Computed values

a 5-atom Mn cluster on α-cristobalite SiO2(101) with 2.4 OSiMe3 and 2.4 OH per nm², lowest form found, unreacted with the surface
functional: r2SCAN+rVV10
remark: this method missed its lab check; an atom lies within the surface; may include a change of the surface itself; includes the cost of raising sunken adatoms to the surface; rests on an intact structure that is metastable against reacting with the surface
binding energy per atom against isolated adatoms (positive if bound): 1.05 eV
energy to detach one atom as an isolated adatom: 1.78 eV

amorphous HfO2 with 6.7 F per nm², surface Hf atom (bonded to 4 O and F, and to 2 F of the adsorbate; 3.3 Å below the adsorbate-free surface's top heavy atom) beside reacted NF3 (split into NO (with O from the slab, with no bond to the surface) and 3 × F (on Hf)), coverage 0.84 per nm²
functional: r2SCAN ΔSCF on r2SCAN+rVV10 geometries
remark: its lab check passed, but had no case like this; one small patch, and a learned potential made the glass; the surface is metastable, as it has a lower form; its calibration, in a metal, may not carry over; other products may be lower; less sure for a transition metal in a compound
core-level Hf 4f7/2 binding energy (from the vacuum level of the adsorbate-free surface, calibrated to one measured line): 22.27 eV